DFT results

Crystal	Space group	System	Functional	Remark	Result
monoclinic Zr3Ti4NiSi8	Pm	V_Ti[0] defect (7-fold site), 32-atom cell	LDA	-	DOS within ~0.4 eV of EF 0.545 states/eV per atom
triclinic Mg2Pt3Pd8(010)	P-1	5.9 Å film	r2SCAN	-	surface energy σ 1.72 J m-2
monoclinic InAl3As3Sb	Cm	-	HISS	-	calculated minimum vertical band gap 1.862 eV; hole effective mass mh* harmonically averaged over directions 0.228 m_0
monoclinic NaC2O2	P21/c	N_O defect (4-fold site), 12.5% N	TM	doubtful	calculated widest gap in the density of states around EF 1.499 eV
Y3GaSe2	Immm	-	r²SCAN+rVV10	-	DOS within ~0.2 eV of EF 0.205 states/eV per atom
tetragonal Ti9NbZn2	P4/mmm	V_Ti[0] defect (site 2 of 4), 24-atom cell	HISS	doubtful: the average over energy may be far from the value at the Fermi level itself, and can even change the other way	DOS within ~0.4 eV of EF 0.854 states/eV per atom
trigonal SrAgCu2Sb2(10-10)	P-3m1	7.6 Å film	WC	doubtful: it includes the strain energy of another functional's geometry	surface energy σ 0.98 J m-2
monoclinic Si2CN4	Pc	Fe_Si defect, 1 in 8	r2SCAN	doubtful	calculated widest gap in the density of states around EF 2.329 eV
tetragonal In2GaAsSb2	P-4m2	In_Ga[0] defect, 24-atom cell, from the pure elements	MACE-MPA-0 (machine-learned potential)	-	ΔEf 0.12 eV
monoclinic YCu4Ga8	C2/m	V_Cu[0] defect, 26-atom cell, from the pure elements	HSE06	doubtful: it includes the strain energy of another functional's geometry	ΔEf 0.24 eV
orthorhombic Ti2NbSi6	C222	As_Si defect (14-fold site), 1 in 24	r2SCAN	-	substitution energy -0.19 eV
tetragonal CuGaSiSe4	I-4	V_Cu[0] defect, 35-atom cell	r²SCAN+D3(BJ)-ATM	-	calculated widest gap in the density of states around EF 2.198 eV; calculated gap between the highest occupied and lowest unoccupied levels 0.000 eV